Formula  Space group  System  Functional  Lowest zone-centre optic mode frequency (negative when imaginary) [cm⁻¹]
SrCaBr2  R-3m  +3% uniaxial strain along [1-100]  hybrid DFT (HSE06)  27.51